[r2SCAN] AlAuZr₂ (I4/mmm): size of the Au NMR quadrupolar coupling C_Q = 84.0 MHz, highest NQR transition frequency for Au = 42.0 MHz
[HSE06 + SOC] MoCu₂Te₄ (I-42m), electrons as charge carriers: largest ratio of power factor to scattering time at room temperature with a thermopower of at least 100 μV/K in magnitude = 10 ×10¹⁰ W/(m K² s)
[r2SCAN + SOC] hP12-WB2 (P63/mmc), holes (remark: The undoped crystal's own electrons and holes change the coefficient by 10 μV/K or more up to 10²¹ per cm³ at 300 K, up to 10²¹ at 600 K and up to 10²¹ at 900 K, and the second set's often at heavier doping and lower temperature too. Those values, of which some even have their sign reversed, hang on the overlap, and on giving electrons and holes the same relaxation time. r2SCAN can close a real gap): thermoelectric power at 600 K and a carrier density of 1e+21 cm⁻³ = -5 uV/K
[r2SCAN] Zn₅Ce (P6/mmm): hyperbolic spectral bandwidth Δ(ħω) = 0.00 eV
[r2SCAN + SOC] Ni6PtCu5 (Immm): magnetic anisotropy constant K = 0.89 MJ/m³, anisotropy energy E_ani = 0.13 meV per magnetic atom, μ₀H_a = 8.2 T, magnetic hardness parameter √(K/(μ₀M_s²)) = 3.87, upper bound on (BH)_max = 15 kJ/m³
[r2SCAN + SOC] Bi4Te3S3 (R3m), holes (remark: The undoped crystal's own electrons and holes change the coefficient by 10 μV/K or more up to 10¹⁹ per cm³ at 300 K, up to 10²⁰ at 600 K and up to 10²⁰ at 900 K, and the second set's often at heavier doping and lower temperature too. Those values, of which some even have their sign reversed, hang on the gap, and on giving electrons and holes the same relaxation time. r2SCAN usually makes a gap too narrow. HSE06 gives these bands a gap of 0.03 eV): peak thermoelectric power factor per relaxation time at room temperature = 3.9 ×10¹⁰ W/(m K² s), peak thermoelectric power factor per relaxation time at 600 K = 9.6 ×10¹⁰ W/(m K² s), peak thermoelectric power factor per relaxation time at 900 K = 19 ×10¹⁰ W/(m K² s)
[DD-RSH-CAM] Ba4Bi2O (I4mm), interstitial O (remark: further charges may be stable): transition level (0/-2) above E_v = 0.19 eV, transition level (0/-2) below E_c = 0.93 eV
[r2SCAN + SOC] SnMnZr (P6₃/mmc): orbital moment μ_L of Zr for spins parallel to the c axis = -0.014 Bohr magnetons, orbital moment μ_L of Mn for spins parallel to the c axis = 0.027 Bohr magnetons, orbital moment μ_L of Sn for spins parallel to the c axis = 0.001 Bohr magnetons, local orbital moment on Zr for spin quantisation along the a axis = -0.014 Bohr magnetons, local orbital moment on Mn for spin quantisation along the a axis = 0.014 Bohr magnetons, local orbital moment on Sn for spin quantisation along the a axis = 0.002 Bohr magnetons
[r2SCAN] ZnLa₂Ge (P2₁/m): volume per atom = 27 Å3/atom
[r2SCAN+U] NbTiO₄ (I-4m2): plasma frequency = 2.22 eV, square root of the mean-square Fermi velocity = 3.36 ×10⁵ m/s, ρλ = 37.5 ×10⁻¹⁶ Ω m², lowest Drude plasma frequency = 0.15 eV, Drude plasma energy (maximum over directions) = 2.72 eV, product of resistivity and electron mean free path along the most favourable axis = 25.1 ×10⁻¹⁶ Ω m²
[r2SCAN] PtNi₂Ta₂ (P4/mbm): EFG tensor eigenvalue V_zz for Pt = 25.5 ×10²¹ V/m², EFG asymmetry (Pt) = 0.00
[r2SCAN] Sr5Zn (C2/m): average Bader volume per Sr atom = 45.3 Å³, average Bader volume per Zn atom = 57.4 Å³
[r2SCAN with HSE06 band edges] YF₃ (P-3c1), Hf_Y, optimal growth conditions for forming the defect (remark: further charges may be stable): defect formation energy at mid-gap = -1.01 eV
[HSE06 + SOC] junction between AlP₁₋ₓSbₓ (x = 0.3125) and InₓAl₁₋ₓP (x = 0.4375) on a (001) GaAs substrate (remark: the electron barrier from the first layer into the second and hole barrier from the first layer into the second missed their lab checks): conduction band offset of the second layer with respect to the first layer = 0.171 eV
[r2SCAN] AlAuZr (Pnma): spin-wave stiffness = 554 meV Å², exchange stiffness = 2.1 pJ/m
[HSE06] NiCO₅ (P1): highest Ni on-site moment magnitude within atom-centered spheres = 1.66 Bohr magnetons, highest O on-site moment magnitude within atom-centered spheres = 0.61 Bohr magnetons